Ga vacancy near the SiO<sub>2</sub>/GaN(1-100) interface, distance from interface 1 into GaN = 6.3 Å, 4 bonds to N
functional: HSE06
remark: one site in one model; a metastable level; a broken-symmetry spin state; this method missed its lab check
vertical transition level relative to the valence band maximum of GaN, q = +1 → 0: 1.07 eV
structural relaxation energy after vertical charging, q = +1 to q = 0: 0.36 eV
vertical transition level relative to the valence band maximum of GaN, q = 0 → +1: 0.36 eV
structural relaxation energy after vertical charging, q = 0 to q = +1: 0.36 eV
mass-weighted displacement ΔQ between charge states +1 and 0: 1.8 amu^½ Å